Calculated properties

formula, system, method, remark, result
"dehydrated a-SiO2 surface carrying free OH groups (1.4 per nm²) alongside strained, exposed Si atoms", "C atom (in C4H10O3P; bonded to 2 H and 2 C; C-C 1.52 Å) of reacted BuPO3H2 (split into C4H10O3P (on Si) and H (on O)), adsorbed at an areal density of 0.69/nm²", r2SCAN ΔSCF on r2SCAN+rVV10 geometries, "its lab check passed, but had no case like this; one small patch, and a learned potential made the glass; the surface is metastable, as it has a lower form; other products may be lower", C 1s core-electron binding energy (CEBE) from the adsorbate-free substrate's vacuum level on a scale anchored to one measured line 290.71 eV
"O-precovered Ru(0001) (0.25 ML, hcp sites, 2×2)", "C atom (bonded to H, 2 C and Ru; one of 5 alike) of intact adsorbed (2,4-dimethylpentadienyl)(ethylcyclopentadienyl)ruthenium, adsorbed at an areal density of 0.99/nm²", RPBE ΔSCF on r2SCAN+rVV10 geometries, "its lab check passed, but had no case like this", "E_B(C 1s) (E_F = 0, calibrated to one experimental line) 285.07 eV"